{"formula": "TaS₂", "sg": "R3̄m", "xc": "optB88-vdW", "remark": "doubtful: it includes the strain energy of another functional's geometry", "E − E_2H [meV per atom]": 20.09}
{"formula": "ReTe₂", "sg": "Pa3̄", "xc": "r²SCAN", "remark": "doubtful: it includes the strain energy of another functional's geometry", "E − E_2H [meV per atom]": 47.33}